compound  system  method  remark  lowest principal value of the migration dipole tensor, P$_{saddle}$ − ⟨P$_{ground}$⟩ with the ground state averaged over its orientations (positive when it dilates the lattice) [eV]  intermediate principal component of the activation elastic dipole, saddle point minus orientation-averaged ground state (positive if it expands the crystal) [eV]  maximum eigenvalue of the elastic dipole difference P$_{saddle}$ − ⟨P$_{gs}$⟩, with ⟨ ⟩ the average over orientations (positive = expansive) [eV]
zinc-blende indium(III) phosphide  interstitial Ga (Ga$_{i}$) diffusion, path: the lowest for long-range travel, charge +3  r2SCAN  this method missed its lab check  1.0  5.4  6.1